[DFT (r2SCAN)] intermetallic ZrRh4Sn3 (I4/mmm): modulus of the Rh atomic spin moment with SO coupling = 0.21 μ_B, net spin magnetisation including spin-orbit coupling = 0.92 μB per formula unit
[r2SCAN+rVV10] CuN4H12I4 (C2/m): modulus of the Cu atomic spin moment with SO coupling = 0.65 μ_B, net spin magnetisation including spin-orbit coupling = 1.00 μB per formula unit
[r2SCAN+rVV10] CrUS4 (P2/m): modulus of the Cr atomic spin moment with SO coupling = 2.71 μ_B, modulus of the U atomic spin moment with SO coupling = 1.19 μ_B, net spin magnetisation including spin-orbit coupling = 3.93 μB per formula unit
[DFT (r2SCAN)] lithium calcium plutonium fluoride (LiCaPuF8) (C2): modulus of the Pu atomic spin moment with SO coupling = 2.53 μ_B, net spin magnetisation including spin-orbit coupling = 2.85 μB per formula unit